Simulation summary

PbFCl-type CaHBr by r2SCAN+rVV10 → bulk modulus K 30 GPa
Tc3Ir (space group P63/mmc) by the RPA on formation and cohesion (on r2SCAN's orbitals) → atomisation energy per atom within the random phase approximation (RPA) 7.26 eV/atom, formation energy in the random phase approximation -0.253 eV/atom
cubic GaHfPd2 (space group Fm-3m, No. 225) by r²SCAN → volume 16.1 A^3/atom
Fe4Ni (space group I4/m), (001) surface by r²SCAN → surface formation energy 2.55 J/m2
tetragonal La3Si2 (space group P4/mbm, No. 127) by r²SCAN → enthalpy of formation -0.70 eV/atom
(011)-oriented orthorhombic HfSbTe surface (space group Immm, No. 71) by r²SCAN → surface formation energy 0.47 J/m2
ilmenite-type MnSnO3 (space group R-3) by r²SCAN (remark: not an altermagnet) → degree of spin polarisation of a current flowing in the best direction 0.00 %, maximal altermagnetic spin-splitting energy 0.00 eV, average altermagnetic spin splitting 0.000 eV
cubic SnTi3O (space group Pm-3m, No. 221) by r²SCAN → crystal density 6.21 g/cm^3, energy above the convex hull of competing phases 92 meV atom⁻¹, cohesion energy 5.30 eV/atom, density of states at the Fermi level 0.74 per eV per atom
high-temperature clinopyroxene CrLiSi2O6 by derived from the RPA on the spins' coupling (on r2SCAN+U's orbitals) (remark: too small to rank the orders) → ΔE_RPA = E(FM) − E(lowest antiparallel order) 2 meV per magnetic atom
tetragonal Al4InSb5 (space group I-4, No. 82) by HSE06 → calculated minimum direct energy gap 1.92 eV
orthorhombic Rh3FeZr8 (space group C222, No. 21) by r²SCAN → enthalpy of formation -0.43 eV/atom
Zn2Co3O8 (space group P63mc) by r²SCAN → bulk modulus K 180 GPa
triclinic NaB3S5 (space group P1, No. 1) by r2SCAN+rVV10 → shear modulus 17 GPa, E-modulus 44 GPa
monoclinic Y5KS8 (space group C2/m, No. 12) by HSE06 → calculated minimum direct energy gap 3.21 eV, crystal density 3.26 g/cm^3, energy above the convex hull of competing phases 39 meV atom⁻¹
cubic ZnHf3O (space group Pm-3m, No. 221) by r²SCAN → enthalpy of formation -0.99 eV/atom
orthorhombic MgSiN2 by r2SCAN+rVV10 → volume 10.6 A^3/atom
orthorhombic Zn11Mn3 (space group Immm, No. 71) by r²SCAN → crystal density 7.15 g/cm^3, energy above the convex hull of competing phases 56 meV atom⁻¹, cohesion energy 1.88 eV/atom, density of states at the Fermi level 0.30 per eV per atom
monoclinic Sc6Sb5Se (space group C2/m, No. 12) by r²SCAN → shear modulus 44 GPa, E-modulus 110 GPa
orthorhombic IrMo5V6 (space group Immm, No. 71) by r²SCAN → enthalpy of formation -0.27 eV/atom
(01-15)-oriented rhombohedral InSbSe2 surface (space group R-3m, No. 166) by r2SCAN+rVV10 (remark: perhaps lowered by a distortion) → surface formation energy 0.34 J/m2
(332)-oriented tetragonal GaHf2 surface (space group I4/mcm, No. 140) by r²SCAN → work function φ 4.20 eV
hexagonal Ga2Co3Er (space group P6/mmm, No. 191) by r²SCAN → critical strain at the ideal tensile strength 24 %, ideal strength under tension parallel to c 27.2 GPa
tetragonal SnAu2Sc2 (space group P4/mbm, No. 127) by r²SCAN → crystal density 9.83 g/cm^3, energy above the convex hull of competing phases 50 meV atom⁻¹, cohesion energy 4.44 eV/atom, density of states at the Fermi level 0.34 per eV per atom
AlTiNbO6 (space group P42nm) by r²SCAN → volume 10.3 A^3/atom
bayerite Al(OH)3 (space group P21/c) by r2SCAN+rVV10 → crystal density 2.59 g/cm^3, energy above the convex hull of competing phases 15 meV atom⁻¹, cohesion energy 4.67 eV/atom [lab value: Al(OH)3 (hydrargillite, P21/c): density 2.4 g/cm³]
Y6Ni2Rh (space group Immm), double counting: fixed, bands: r2scan, kelvin: 600 by r2SCAN+DMFT at 600 K with a fixed double counting, paramagnetic → energy gap from paramagnetic DMFT 0.0 eV, correlation-induced mass enhancement calculated with DMFT 1.03, Sommerfeld coefficient γ per formula unit from DMFT 17.0 mJ/(mol K²), maximum persistent local magnetic moment along one axis in the paramagnetic state (DMFT) 0.05 μ_B, largest equal-time local moment ⟨m_z²⟩^(1/2) from dynamical mean-field theory (DMFT) 1.18 μ_B
rhombohedral Zn4Se3S (space group R3m, No. 160) by r²SCAN → magnetic moment 0.00 μB/atom
monoclinic Sc2MoO10Te2 (space group P21/c, No. 14) by r²SCAN → crystal density 4.97 g/cm^3, energy above the convex hull of competing phases 13 meV atom⁻¹, cohesion energy 5.40 eV/atom
A15 Mo3Sn (space group Pm-3n) by OFR2 → magnetic moment 0.00 μB/atom
Rh2InSi (space group Pnma) by r²SCAN → enthalpy of formation -0.58 eV/atom
trigonal U2N3 (space group P-3m1, No. 164) by r²SCAN → maximum atomic magnetic moment μ_max 1.25 μ_B, μ_0M_s 0.51 T, Fermi-level spin polarization magnitude 100 %, lowest energy among non-FM spin configurations, referenced to FM 102 meV per magnetic atom
(013)-oriented orthorhombic Co2Si surface (space group Pnma, No. 62) by r²SCAN → surface formation energy 2.08 J/m2